Computed values

| Compound | Symmetry | Theory | Result |
|---|---|---|---|
| RhVS4 | P21/c, #14 | r2SCAN+rVV10 | largest atom-resolved magnetic moment 1.42 Bohr magnetons; magnetic polarization J 0.00 T; absolute spin polarisation at the Fermi level 0.00 %; energy of the lowest non-ferromagnetic order relative to the ferromagnetic state -27 meV per magnetic atom |
| CaMnAl2O6 | P21/c | r2SCAN+U | ΔHf -3.0 eV/atom |
| Fe4ZnSi3 | Im-3m, #229 | DFT (PBEsol) | net spin moment 0.1 Bohr magnetons per atom |
| Au5Ge2As3 | P-1, #2 | r2SCAN+rVV10 | ΔHf 0.0 eV/atom |
| Fe2Al2Ge(110) surface | I4/mmm, #139 | r2SCAN meta-GGA | γ_surf 1.1 J/m² |
| SrP2Se6 | P21, #4 | r2SCAN meta-GGA | mean atomic volume 30 Å³ per atom |
| Cd2BeTe3 | Cmc21, #36 | HSE06 hybrid DFT | ΔHf -0.5 eV/atom |
| ZnSiP2 | P-4m2 | LAK | net spin moment 0.0 Bohr magnetons per atom |